DFT results

r2SCAN with semicore states predicts that an O atom (bonded to 1 In, 1 Ga and 1 Zn at 1.86 to 2.05 Å) in amorphous InGaZnO4 of low density (4.75 g/cm³) (defect-free, quenched sample 2) (remark: such values missed their lab check; a learned potential made the glass) has a ¹⁷O QCC (C_Q) of 4.64 MHz.